DFT results

| Crystal | Space group | Functional | DOS near E$_{F}$ (about ±0.2 eV) [states/eV per atom] | Mean carrier speed at the Fermi energy [10⁵ m/s] | G$_{VRH}$ [GPa] | E$_{VRH}$ [GPa] | Poisson's ratio (Hill) | v$_{L}$ (polycrystal) [km s⁻¹] |
|---|---|---|---|---|---|---|---|---|
| MoIrRuNb | Pmmm | DFT-HSE06 | 0.770 | 6.282 | 114.6 | 305.0 | 0.331 | 5.821 |